{"compound": "AlTlTe₂", "space_group": "I4/mcm, No. 140", "system": "temperature: 300, doping: 20", "method": "scattering in proportion to the density of states in r2SCAN with spin-orbit coupling", "thermoelectric power for 10²⁰ electrons/cm³ at 300 K assuming a relaxation time inversely proportional to the density of states [uV/K]": -39, "p-type Seebeck coefficient S (10²⁰ cm⁻³, 300 K, DOS-proportional scattering) [uV/K]": 89}
{"compound": "Sr2Ir3O8", "space_group": "C2/m", "method": "r²SCAN", "elongation of the Wulff shape": 1.18, "Wulff shape flatness": 1.178, "dominant facet family's share of the equilibrium crystal shape (ECS) area [%]": 30, "mean surface energy of the equilibrium morphology [J/m^2]": 1.00, "nanoparticle formation energy (size 5 nm) [eV per atom]": -1.496, "sphericity of the Wulff shape": 0.92}